Task: estimate the PBEsol+U result for Sn at the Al position (SnAl) in orthorhombic K2H2AlOF5 [Cmcm] (1-in-4 replacement).
Answer: net spin moment of the cell 1 μB and largest spin moment on one atom 0.404 μB

Q: What does PBEsol give for neutral interstitial H (H_i) in monoclinic K3NaZn2Sn2 [Pm] (32-atom simulation cell) (remark: doubtful)?
A: The net spin moment of the cell is 0.252 μB and the largest spin moment on one atom is 0.013 μB.

Task: estimate the PBEsol result for Cu at the Mg position (CuMg) in ilmenite-type magnesium metagermanate [R-3] (1-in-8 replacement).
Answer: net spin moment of the cell 1 μB and largest spin moment on one atom 0.628 μB

Q: What does r²SCAN+D3(BJ)-ATM give for Te at the Br position (TeBr) in cubic Fr4ClBr3 [Pm-3m] (1-in-12 replacement)?
A: The net spin moment of the cell is 1 μB and the largest spin moment on one atom is 0.797 μB.

Task: estimate the PBEsol result for Ca substituting for Y in YHfCo4 [F-43m] (1 in 4) (remark: doubtful: two programs disagree under PBEsol).
Answer: net spin moment of the cell 12.04 μB

Q: What does PBEsol give for a neutral vacancy on the Li sublattice (VLi) (6-fold site) in monoclinic Li2MnTeO6 [C2] (30-atom simulation cell)?
A: The net spin moment of the cell is 8 μB and the largest spin moment on one atom is 2.331 μB.

Task: estimate the PBEsol result for vanadium at the Al position in B3 aluminium antimonide (1-in-16 replacement).
Answer: net spin moment of the cell 2.001 μB and largest spin moment on one atom 1.966 μB

Task: estimate the mTASK result for a neutral vacancy on the F sublattice (VF) in tetragonal Ba3CaF8 [I4/mmm] (24-atom simulation cell).
Answer: net spin moment of the cell 1 μB and largest spin moment on one atom 0.036 μB